Simulation summary

Formula & Symmetry & Case & Functional & Remark & Formation energy per atom [eV/atom] \\
\hline
Nb$_{2}$TaC$_{3}$ & No. 12 & C2/m atomic arrangement with 50% mixed pairs & DFT (r2SCAN) & - & -0.60 \\
NbCuO$_{3}$ & No. 161 & - & SevenNet-0 (machine-learned potential) & - & -1.84 \\
RhCo$_{3}$ & No. 187 & - & DFT-LDA & doubtful: it includes the strain energy of another functional's geometry & 0.09 \\
ZnGeS2 & P4mm & - & optB88-vdW & - & -0.31 \\
TiZrLaNaO$_{6}$ & No. 10 & - & DFT (r2SCAN) & - & -3.35 \\
GaBNAs & No. 187 & - & PET-OMat-S+D3(BJ) (machine-learned potential) & - & 0.19 \\
CdPbSe$_{2}$ & No. 31 & - & rSCAN & doubtful: it includes the strain energy of another functional's geometry & -0.63 \\
SnMgN$_{2}$ & No. 187 & - & MACE-MPA-0 (machine-learned potential) & - & -0.30 \\
Sn$_{3}$Si & No. 156 & - & LAK & doubtful: it includes the strain energy of another functional's geometry & 0.19 \\
In3GaSb2As2 & R3m & - & SevenNet-l3i5 (machine-learned potential) & - & -0.16 \\
WNb & No. 221 & - & SevenNet-0 (machine-learned potential) & - & -0.14 \\
In$_{4}$Se$_{3}$S & No. 156 & - & PET-OMat-S+D3(BJ) (machine-learned potential) & - & -0.51 \\
monoclinic GaAlO$_{3}$ & No. 12 & - & MACE-MPA-0 (machine-learned potential) & - & -2.60 \\
ZrWC & P42/mcm & - & r²SCAN+rVV10 & doubtful: it includes the strain energy of another functional's geometry & 0.07 \\
Cu2Mn2AsSb & P4mm & - & MACE-MPA-0 (machine-learned potential) & not the ground state & 0.04 \\
GaInY$_{2}$O$_{6}$ & No. 164 & - & DFT (PBEsol) & - & -2.39 \\
Rb2PtSi2 & P-3m1 & - & DFT (PBE) & - & -0.05 \\
Li5Mn2Fe5O12 & C2 & - & PBE+U & - & -1.92 \\
Sb$_{2}$GaPAs$_{2}$ & No. 44 & - & PBE+D3(BJ) & - & 0.19 \\
Sn$_{2}$AuAg & No. 164 & - & DFT (PBE) & - & -0.10 \\
Ni$_{2}$IrTiSi$_{4}$ & No. 6 & - & PW91 & - & -0.44 \\
Ni3Fe & P2/m & - & DFT (PBEsol) & - & -0.03 \\
WSnLi$_{2}$O$_{6}$ & No. 146 & - & DFT (r2SCAN) & - & -2.24 \\
Co2RuNi & P-6m2 & - & DFT (PBE) & not the ground state & 0.13 \\